First-principles data

crystal & symmetry & theory & remark & ΔH$_{f}$ [eV atom⁻¹] \\
\hline
tetragonal Fe$_{6}$GaPt & P4/mmm, no. 123 & PBE+rVV10L & doubtful: it includes the strain energy of another functional's geometry & -0.09 \\
trigonal BN$_{2}$Sc & P-3m1, no. 164 & LDA & - & -0.49 \\